Simulation summary

* TiSn2Se6 (space group P-3m1), Bi substituting for Sn, 1 in 8: PBE+D3(BJ) (remark: doubtful) c-axis lattice parameter 17.81 Å
* MgZnSi2O6 (space group #146): PBE (remark: doubtful) c-axis lattice parameter 13.87 Å
* RhAsI (space group #156): PBE+D3(BJ) (remark: doubtful) c-axis lattice parameter 5.380 Å
* rhombohedral graphite (C): rev-vdW-DF2 (remark: doubtful: the k-mesh, or the interpolation on it, may be too coarse) c-axis lattice parameter 9.892 Å, mass density 2.298 g/cc, average interlayer distance d 3.297 Å [lab value: a = 2.456, c = 10.044 Å (graphite, rhombohedral, hexagonal axes); C (pyrolytic carbon): density 2.2 g/cm³ (293 K)]